Calculated properties

The reaction Si-O + HCl → Si-Cl + H-O of one molecule with one Si-O bond in organosilicate glass (SiCOH) with one methyl group to three Si (modelled as Si30C10O55H30) (at one 1.62 Å bond picked as typical, with the attacked Si bonded to 4 O, and the leaving O to 2 Si at an angle of 132° to the bond) was studied in r²SCAN+rVV10 (remark: the glass is a bond-switching model), where its zero-point correction to the energy of the molecule beside the bond before it reacts (relative to the free gas and the empty glass) equals 0.06 eV and its zero-point correction to the reaction energy (from the free gas and the empty glass) equals 0.12 eV.